bare amorphous HfO2, etch step *HfF3 + HF(g) → *HfF3-F + H (on 1 O) (HF splitting its H-F bond; once the site has reacted with 3 HF), 1.19 nm² cell by r2SCAN+rVV10 (remark: one patch of a glass that a learned potential made) => Hf-F distance at the transition state (a bond that the reaction forms) 2.78 Å, F-H distance at the transition state (a bond that the reaction breaks) 0.95 Å, lower bound on the transition state's imaginary frequency 70 cm-1